Calculated properties

1. polar orthorhombic (Pca21) Hf0.5Zr0.5O2 with Ce on 6.25% of the cation sites, (111) film at +2% biaxial strain, one quasi-random Hf15Zr15Ce2O64 cell, single domain, axis 1 the long one and 3 along the polarization as counted from fluorite: PBEsol (remark: not checked against measurements) piezoelectric charge constant d33,f of a clamped film, perpendicular to the film plane -1.40 pm/V
2. a-WO3 with 4.1 OH/nm² (W native oxide model), reaction O-H* + Ru(tmm)(CO)3 → O-Ru(CO)3(tmm·H)* (Ru(tmm)(CO)3 = tricarbonyl(trimethylenemethane)ruthenium) at a full inhibitor layer of butylphosphonic acid (bound by BuPO3H2 + OH* → PC4H10O3* + H2O; 1.4 per nm²), less one molecule per cell,, lateral cell area 1.46 nm², under 10 Pa of gas: transition-state theory on r2SCAN+rVV10 (remark: not checked against measurements; from a constrained structure, not a true saddle; one patch of a glass that a learned potential made; the product can fall back, so it assumes a further step that takes 1 s; with estimated vibrations) log10(r_net / s⁻¹) per site at 150 °C, competing reactions neglected 1.1, log10(r_net / s⁻¹) per site at 250 °C, competing reactions neglected -1.3, log10(r_net / s⁻¹) per site at 350 °C, competing reactions neglected -3.3
3. an extra Sr atom in amorphous SiO2, charge +2, mean over cells: r2SCAN (remark: not checked against measurements; a learned potential made the glass) diffusion barrier for 10 Å of travel starting at the global-minimum site 1.17 eV
4. iridium (No. 225), freestanding (111) thin film (t = 1.11 nm), 5 atomic layers thick, top surface covered by an ordered oxygen overlayer at 7.8 atoms nm⁻², T = 300 K, current ∥ [1-21]: r2SCAN (remark: not checked against measurements) G_ball/W 22.0 G₀/nm, ballistic Landauer conductance per cross-sectional area G/A 1.53 ×10¹⁵ S/m², ballistic conductance per unit area normalised by its bulk value 0.770, ratio of electrical conductivity to that of the bulk for a common constant relaxation time 0.547
5. PZT 50/50 (No. 160), tungsten on the lead site (W_Pb), substitutional site 3a, coordination number 9 with O ligands, mean bond length at the site 2.77 Å: HSE06 distance between W and its nearest neighbor O in the +4 charge state 1.69 Å, off-centre displacement of the W atom at charge +4 1.05 Å, distance between W and its nearest neighbor O in the +3 charge state 1.76 Å, off-centre displacement of the W atom at charge +3 1.00 Å, distance between W and its nearest neighbor O in the +2 charge state 1.97 Å, off-centre displacement of the W atom at charge +2 0.83 Å
6. the gas-phase ion-pair formation e⁻ + BMe(OMe) → B(OMe)⁺ + CH3⁻ + e⁻: B2GP-PLYP-D3(BJ)//ωB97X-D3(BJ) (remark: not checked against measurements) thermochemical threshold at 0 K 11.27 eV
7. β-Ga2O3 (C2/m), interstitial Cu, charge +1, no free-carrier scattering, 1e20 defects/cm³: PBEsol (partly with r2SCAN force constants) + T-matrix and Boltzmann transport (remark: the same calculation in r2SCAN missed its lab check on dopants that give free carriers; the defect's scattering is probably a little low) average inverse phonon lifetime due to defects at 1.5 THz 3.0 ns⁻¹, average inverse phonon lifetime due to defects at 2 THz 50 ns⁻¹, average inverse phonon lifetime due to defects at 3 THz 62 ns⁻¹, average inverse phonon lifetime due to defects at 4 THz 72 ns⁻¹, average inverse phonon lifetime due to defects at 6 THz 82 ns⁻¹
8. gas-phase dissociative ionization e⁻ + MgCp(NHMe) → MgCp⁺ + NHMe + 2 e⁻: ωB97M-V//ωB97X-D3(BJ) (remark: not checked against measurements) thermochemical threshold at 0 K 9.66 eV
9. half-Heusler RuHfSb, r2SCAN-optimized geometry: HSE06 + Boltzmann transport with a constant relaxation time (remark: the same calculation in r2SCAN missed its lab check on Hall coefficients for a constant mean free path) ordinary Hall coefficient for ωcτ ≪ 1 at 295 K (RH < 0 for electrons) 2.37 ×10⁻¹⁰ m³/C
10. cleavage of the RuCl2–F bond in gas-phase RuFCl2: r2SCAN-D4//ωB97X-D3(BJ) (remark: not checked against measurements) D_0 3.70 eV
11. aqueous cleavage of the Si-Br bond of Si(SiH3)3-Br (a cluster model of silicon after a halogen's etch) by water (helped by F⁻), 3 added explicit waters, c(etchant) = 1 mol/L, along the associative path: ωB97M-V/C-PCM//B3LYP-D4 (remark: this method missed its lab check; rough, as its top isn't a saddle) maximum Gibbs energy rise from the reactants or any minimum to a later transition state at 25 °C 32.1 kJ mol⁻¹, log10 of the reaction rate per bond in 1/s from the Eyring equation at 25 °C with 1 M etchant 7.2
12. gas-phase reaction SiH3(CH2Ph) → SiH3 + CH2Ph: a collision-limit estimate on CCSD(T)//PBE0-D3(BJ) (remark: not checked against measurements) log10(k∞,max/s⁻¹) at 200 °C -15.9, log10(k∞,max/s⁻¹) at 300 °C -9.9, log10(k∞,max/s⁻¹) at 400 °C -5.6
13. precursor complex for the gas-phase MoO2I2 + SiF2 → MoO2(SiF2I)I insertion, singlet state: ωB97X-D3(BJ) entropy relative to the separated reactants at 298 K and 1 bar -163.6 J/(mol K), Mo–F distance for the extra bond between the two reactants 2.52 Å, MBO(Mo–F) for the additional bond between reactants 1 and 2 0.18, O–Si distance for the extra bond between the two reactants 2.04 Å, MBO(O–Si) for the additional bond between reactants 1 and 2 0.45, Hirshfeld charge of the first reactant fragment 0.16 e
14. amorphous InGaZnO4 generated with a cooling rate of 3 K/ps, In atom (neighbours O at 2.12, 2.13, 2.16, 2.18 and 2.23 Å; nearest metal Zn at 2.90 Å; 4.95 Å from the defect) at an O vacancy (charge +1; the missing O was bonded to 1 In, 1 Ga and 1 Zn; nearest metals Ga at 1.9 Å, In at 2.1 Å, Zn at 2.2 Å, Ga at 3.6 Å and Ga at 3.7 Å): HSE06 on r2SCAN geometries (remark: not checked against measurements; a learned potential made the glass; this method's Ga and In couplings were 30 to 70% too small in two measured radicals; the isotropic part lacks core polarization; this form is never the stable one in HSE06) A_iso(¹¹⁵In) 108 MHz, ¹¹⁵In hyperfine interaction along the principal axis of weakest coupling 106 MHz, intermediate-magnitude principal value of the ¹¹⁵In hyperfine tensor 106 MHz, largest-magnitude principal value of the ¹¹⁵In hyperfine tensor 113 MHz
15. amorphous Al2O3 with 7.2 F per nm², Cl atom (bonded to Al of the surface) of reacted BCl3 (split into BCl2 (on O) and Cl (on Al)), coverage 0.90 per nm²: r2SCAN on r2SCAN+rVV10 geometries (remark: one small patch, and a learned potential made the glass; the surface is metastable, as it has a lower form; other products may be lower) net Bader charge of the chlorine atom in the ground state -0.79 e, Cl Bader charge (core-hole state, incl. hole charge) 0.05 e, adsorbate's uptake of Bader electrons in response to core ionisation (overstates the charge transfer) 0.14
16. the reaction MoO2Br2(g) + 1/2 chd(g) → Mo(s) + 1/3 C6H6(g) + CO2(g) + 2 HBr(g), chd: 1,3-cyclohexadiene: r2SCAN+rVV10//rev-vdW-DF2 (remark: this method missed its lab check, putting depositions too far uphill) ΔE_elec of reaction 1.51 eV, reaction Gibbs energy at 200 °C with all gaseous species at partial pressures of 1 bar 0.24 eV, reaction Gibbs energy at 300 °C with all gaseous species at partial pressures of 1 bar 0.01 eV, reaction Gibbs energy at 400 °C with all gaseous species at partial pressures of 1 bar -0.21 eV
17. zincite (zinc oxide), erbium on the zinc site (Er_Zn), each chemical potential set to the energy per atom of the pure element: rev-vdW-DF2 with HSE06 band edges (remark: the guest's 4f shell is frozen; not checked against measurements) defect formation enthalpy with the Fermi energy at midgap -4.61 eV, equilibrium charge state for a mid-gap Fermi level 1 e
18. Si0.5Ge0.5(100), with OH on each dimer's Si and H on its Ge, on alternate sides of the row, C atom (in C5H8O2; bonded to O and 2 C) of reacted acetylacetone (enol) (inserted into a surface Ge-Si bond), coverage 0.82 per nm²: r2SCAN+rVV10 (remark: one random arrangement of the alloy; other products may be lower) C-O bond distance 1.35 Å, lower end of the C–C bond-length range 1.35 Å, C-C bond length (max) 1.49 Å, height above the topmost non-hydrogen atom of the adsorbate-free surface 1.8 Å
19. 4H-silicon carbide, cadmium on the silicon site (Cd_Si), 4H, hex. Si site, net charge -2, excl. free-carrier scattering, orientation avg.: r2SCAN + T-matrix and Boltzmann transport (remark: this method missed its lab check on dopants that give free carriers; the defect's scattering is probably a little low; rough, as it's largely extrapolated to long waves) phonon thermal conductivity at 300 K and a defect density of 1 × 10²¹ cm⁻³ 55.9 W/(m·K)
20. OH-terminated amorphous HfO2 (6.7 OH nm⁻²), C atom (bonded to 2 H, C and S) of intact adsorbed HexSH, θ = 0.84 nm⁻²: HSE06 ΔSCF on r2SCAN+rVV10 geometries (remark: its lab check passed, but had no case like this; one small patch, and a learned potential made the glass) C 1s binding energy (referenced to the vacuum level of the adsorbate-free surface, calibrated to one measured line) 290.19 eV
21. gaseous [(MgF2)2]⁺, doublet, cation of: magnesium difluoride dimer: ωB97X-D3(BJ) interatomic distance d(Mg-Mg) 2.604 Å, shortest Mg–F distance 1.888 Å
22. amorphous indium gallium oxide with an atomic In:Ga ratio of 1:1, Ga atom (bonded to 5 O; 3.51 Å from the defect) at an O vacancy (charge 0; the missing O was bonded to 3 In and 1 Ga; nearest metals Ga at 1.7 Å, In at 2.0 Å, In at 2.5 Å, In at 2.7 Å and In at 3.2 Å): r2SCAN (remark: not checked against measurements; a learned potential made the glass; it may ionize in a larger cell; with the core hole its sign may differ) ΔEB(Ga 1s, initial state) with respect to the pristine-film Ga average -0.05 eV, ΔEB(Ga 1s, initial state) with respect to the same site in the defect-free cell -0.01 eV
23. all-amorphous La2O3-on-SiO2 stack, O atom (bonded to 2 Si at 1.59 to 1.60 Å with an angle of 147°; 6.4 Å into the amorphous SiO2 from the interface) in a stack: PBEsol ΔSCF on HSE06 geometries (remark: atoms' shifts narrowly missed their lab check; one small model of the interface; includes this model's interface dipole) O 1s CLS vs. mean BE inside a-La2O3 3.59 eV, initial-state shift ΔEB of the O 1s level relative to its mean in the interior of the amorphous La2O3 1.42 eV, core-hole screening contribution to the O 1s shift with respect to the average line in the interior of the amorphous La2O3 2.17 eV
24. gas-phase electron-impact dissociative ionization SiS2 + e⁻ → S⁺ + SiS + 2e⁻: CCSD(T)//ωB97X-D3(BJ) (remark: not checked against measurements) thermochemical threshold at 0 K 13.59 eV